First-principles data

HISS run on cubic SiTe₂ (silicon ditelluride) in Pa-3, cubic finished: density of states within about 0.4 eV of the Fermi energy = 0.433 states/eV per atom
GGA-PBEsol run on cubic InCr₄Mo in F-43m, cubic (remark: without LO-TO splitting) finished: highest-frequency Γ mode without LO–TO splitting = 360 cm-1